First-principles data

ZrNbAl6 (P4/mmm) | r2SCAN+rVV10 | formation energy -0.48 eV/atom
Sb2Si3O9 (P63/m) | r2SCAN+rVV10 | formation energy -2.49 eV/atom